Calculated properties

We ran r²SCAN on a neutral Ga interstitial in ScZnGa5 (P4/mmm) (28-atom cell) and found that its average DOS within approximately ±0.4 eV of the Fermi level is 0.338 states/eV per atom.
When Ta incorporated on the Sn sublattice in tetragonal Mn1 Sn2 (I4/mcm, tetragonal) (sublattice concentration 1/16) is calculated with HSE06, the average DOS within approximately ±0.4 eV of the Fermi level is 0.423 states/eV per atom, the near-E$_{F}$ spin polarization is -13.18 %, the net magnetic moment of the simulation cell (spin only) is 30.22 Bohr magnetons and the largest single-site spin moment (m$_{max}$) is 4.294 Bohr magnetons.
When a neutral Pd vacancy defect in monoclinic Pd2 Pt5 Zn1 (C2/m, monoclinic) (supercell size: 32 atoms) is calculated with r2SCAN+SOC, the average DOS within approximately ±0.4 eV of the Fermi level is 0.934 states/eV per atom.
We ran HSE06 on As incorporated on the Si sublattice (site 2 of 3) in tetragonal Pd3 Si4 Sr2 Zn1 (P$\bar{4}$m2, tetragonal) (with 5% arsenic) and found that its average DOS within approximately ±0.4 eV of the Fermi level is 0.324 states/eV per atom.